Computed values

At the DFT-PBE level, Mo8CoSi2Sb4 (I-42m, no. 121) shows a volume per atom of 16.6 Å³ per atom.